Q: What does PBEsol ΔSCF on r2SCAN+rVV10 geometries give for a surface Al atom (bonded to 3 O, and to C of the adsorbate; 0.7 Å above the adsorbate-free surface's top heavy atom) beside reacted SiHMe3 (split into C2H7Si (on Al and O) and CH3 (on Al)) on bare α-Al2O3(0001) (coverage 0.73 per nm²) (remark: its lab check passed, but had no case like this; other products may be lower)?
A: The EB(Al 2p3/2) − EB(substrate Al 2p3/2) is -0.56 eV.

Task: estimate the r2SCAN ΔSCF on r2SCAN+rVV10 geometries result for a surface Al atom (bonded to 6 Ru and 2 Al, and to O of the adsorbate; level with the adsorbate-free surface's top heavy atom; one of 3 alike) beside reacted O3 (split into 3 × O (on Al and Ru)) on bare RuAl(110) (coverage 1.00 per nm²) (remark: its lab check passed, but had no case like this; other products may be lower).
Answer: EB(Al 2p3/2) − EB(substrate Al 2p3/2) 0.30 eV, initial-state term of ΔEB(Al 2p3/2) relative to the substrate line 0.27 eV and Al 2p3/2 final-state shift vs. the substrate line 0.03 eV

Task: estimate the PBEsol ΔSCF on r2SCAN+rVV10 geometries result for a surface Al atom (bonded to 3 N, and to Cl of the adsorbate; level with the adsorbate-free surface's top heavy atom; Al-N 1.78 to 1.90 Å, Al-adsorbate Cl 2.35 Å; one of 2 alike) beside intact adsorbed ZrCl4 on clean AlN(101̄0) surface (coverage 1.08 × 10¹⁴ cm⁻²) (remark: its lab check passed, but had no case like this).
Answer: EB(Al 2p3/2) − EB(substrate Al 2p3/2) 0.49 eV

Q: What does r2SCAN ΔSCF on r2SCAN+rVV10 geometries give for a surface Al atom (bonded to 6 Ni and 4 Al, and to C of the adsorbate; 0.1 Å below the adsorbate-free surface's top heavy atom; one of 2 alike) beside intact adsorbed C2H2 on clean NiAl(110) surface (coverage 1.08 × 10¹⁴ cm⁻²) (remark: its lab check passed, but had no case like this)?
A: The EB(Al 2p3/2) − EB(substrate Al 2p3/2) is -0.08 eV, the initial-state term of ΔEB(Al 2p3/2) relative to the substrate line is -0.03 eV and the Al 2p3/2 final-state shift vs. the substrate line is -0.05 eV.